First-principles data

compound & space group & case & theory & remark & result & observed \\
\hline
MoWVSi6 & Fmm2, #42 & - & TM & - & DOS within ~0.2 eV of EF 0.323 states/eV per atom & - \\
In2Ru2LaC & P4/mmm, #123 & - & r2SCAN-L & - & DOS within ~0.2 eV of EF 0.565 states/eV per atom & - \\
Hf3WC4 & Pm-3m & - & LAK & - & DOS within ~0.2 eV of EF 0.271 states/eV per atom & - \\
ZnPtLa & P-6m2, #187 & - & WC & - & DOS within ~0.2 eV of EF 0.626 states/eV per atom; average vF 4.808 10⁵ m/s & - \\
GaZrGe2 & I4/mmm, #139 & - & DFT (r2SCAN) & - & DOS within ~0.2 eV of EF 0.547 states/eV per atom; average vF 5.052 10⁵ m/s & - \\
Pt & Fm-3m & +2.25% biaxial strain in the (111) plane & DFT (r2SCAN) & - & DOS within ~0.2 eV of EF 1.649 states/eV per atom; average vF 4.416 10⁵ m/s; polarization-averaged intraband plasma energy 8.897 eV; ab-plane unscreened plasma frequency 8.511 eV; ωp ∥ c 9.621 eV; ρ × λ (directional average) 3.739 10⁻¹⁶ Ω m² & unstrained Pt (fcc, Fm-3m): plasma energy 5.15 eV (optical) \\
Sn2Ag & R-3m, #166 & - & DFT (PBEsol) & - & DOS within ~0.2 eV of EF 0.526 states/eV per atom; polarization-averaged intraband plasma energy 8.273 eV; ab-plane unscreened plasma frequency 8.392 eV; ωp ∥ c 8.032 eV; ρ × λ (directional average) 8.755 10⁻¹⁶ Ω m²; (ρλ)_ab 8.526 10⁻¹⁶ Ω m² & - \\
SnAg2Au2Sb & R3m, #160 & - & DFT (PBEsol) & - & DOS within ~0.2 eV of EF 0.315 states/eV per atom; Hill shear modulus 7.99 GPa; E_Hill 23.26 GPa; elastic constant C11 90.05 GPa; elastic constant C12 79.07 GPa; elastic constant C13 85.29 GPa & - \\
AlNiCoNb & F-43m, #216 & uniaxial strain ε = +2% along [111] & DFT (PBEsol) & - & DOS within ~0.2 eV of EF 1.001 states/eV per atom; average vF 2.090 10⁵ m/s; maximum spin magnetic moment on a single atom 0.000 μ_B; total energy per atom referenced to zero strain 1.541 meV per atom; uniaxial stress (tension positive) 1.666 GPa; spin polarization near EF -25.90 % & - \\
Mo4Al & I4/m, #87 & - & hybrid DFT (HSE06) & - & DOS within ~0.2 eV of EF 0.425 states/eV per atom; Hill shear modulus 126.5 GPa; E_Hill 323.8 GPa; elastic constant C11 412.2 GPa; elastic constant C12 146.4 GPa; elastic constant C13 166.6 GPa & - \\
GaCa3O & Pm-3m, #221 & - & DFT (PBEsol) & - & DOS within ~0.2 eV of EF 0.756 states/eV per atom; Hill shear modulus 21.01 GPa; E_Hill 55.94 GPa; elastic constant C11 62.69 GPa; elastic constant C12 51.57 GPa; elastic constant C44 46.68 GPa & - \\
In3N2As & I-4m2, #119 & - & DFT (PBEsol) & - & DOS within ~0.2 eV of EF 0.180 states/eV per atom; polarization-averaged intraband plasma energy 1.740 eV; ab-plane unscreened plasma frequency 1.952 eV; ρ × λ (directional average) 59.15 10⁻¹⁶ Ω m²; (ρλ)_ab 44.38 10⁻¹⁶ Ω m²; (ρλ)_c 176.9 10⁻¹⁶ Ω m² & - \\
SnPt2Sc & I4/mmm, #139 & - & DFT (LDA) & - & DOS within ~0.2 eV of EF 0.516 states/eV per atom; average vF 6.206 10⁵ m/s & - \\
CuPt2 & C2/c, #15 & - & optB86b-vdW & - & DOS within ~0.2 eV of EF 1.139 states/eV per atom & - \\
Sn2In2AuSb & R-3m, #166 & - & DFT (LDA) & doubtful & DOS within ~0.2 eV of EF 0.409 states/eV per atom & - \\
AgPdO2 & R-3m, #166 & - & DFT (LDA) & - & DOS within ~0.2 eV of EF 0.697 states/eV per atom; average vF 2.636 10⁵ m/s & - \\
Pd2Co2Sr3BaN2 & Fmmm, #69 & - & r2SCAN+SOC & - & DOS within ~0.2 eV of EF 0.403 states/eV per atom & - \\
tungsten(IV) oxide & Fm-3m, #225 & +1% isotropic strain within the (001) plane & DFT (LDA) & - & DOS within ~0.2 eV of EF 1.309 states/eV per atom; average vF 2.126 10⁵ m/s; total energy per atom referenced to zero strain 0.752 meV per atom; average in-plane stress (tensile positive) 2.018 GPa & - \\
titanium(IV) selenide & I41/amd, #141 & - & WC & - & DOS within ~0.2 eV of EF 0.367 states/eV per atom & - \\
BaCuPF & P4/nmm & on the lattice of BaMnPF & WC & - & DOS within ~0.2 eV of EF 0.472 states/eV per atom & - \\
Cu2YP2 & P-3m1, #164 & - & HSE03 & - & DOS within ~0.2 eV of EF 0.414 states/eV per atom & - \\
V2SSeTe2 & P3m1, #156 & - & rVV10+SOC & - & DOS within ~0.2 eV of EF 0.798 states/eV per atom; maximum spin magnetic moment on a single atom 1.254 μ_B; largest absolute orbital contribution to an atom's magnetic moment 0.026 μ_B & - \\
Pt2Cd2SSe3 & R3m & - & optB88-vdW & - & DOS within ~0.2 eV of EF 0.394 states/eV per atom & - \\
MoAl & Fd-3m & - & AM05 & - & DOS within ~0.2 eV of EF 0.275 states/eV per atom & - \\
Ta3C2 & R-3m, #166 & - & PBEsol+SOC & - & DOS within ~0.2 eV of EF 0.295 states/eV per atom & - \\
Al3V2 & C2/m, #12 & - & TASK & - & DOS within ~0.2 eV of EF 0.309 states/eV per atom & - \\
GaAu3Sr2 & Pmm2, #25 & - & MS0 & - & DOS within ~0.2 eV of EF 0.491 states/eV per atom & - \\
Pt2CuAl & I4/mmm & - & OFR2 & - & DOS within ~0.2 eV of EF 0.242 states/eV per atom; average vF 9.524 10⁵ m/s & - \\
CuIrTi & Cmcm, #63 & 7.5 GPa & DFT (r2SCAN) & - & DOS within ~0.2 eV of EF 0.334 states/eV per atom & - \\
AlInNi2Pt2Ti2 & P-4m2, #115 & 9 GPa & optB88-vdW & - & DOS within ~0.2 eV of EF 0.812 states/eV per atom & - \\
PtTi2W & P4/mmm, #123 & - & DFT (LDA) & - & DOS within ~0.2 eV of EF 0.603 states/eV per atom; average vF 4.045 10⁵ m/s; Hill shear modulus 90.60 GPa; E_Hill 240.4 GPa; elastic constant C11 341.3 GPa; elastic constant C12 172.2 GPa & - \\
RhLi2Sb & F-43m, #216 & - & DFT (r2SCAN) & - & DOS within ~0.2 eV of EF 0.446 states/eV per atom; average vF 7.082 10⁵ m/s; polarization-averaged intraband plasma energy 6.378 eV; ρ × λ (directional average) 8.989 10⁻¹⁶ Ω m² & - \\